{"formula": "Nb4Ba4O11", "sg": "P4/mmm", "xc": "r²SCAN+DMFT at 600 K", "magnetic-ion character at the poorer band edge in DMFT, set to 0 if gapless or if a wide band determines the gap [%]": 0.00}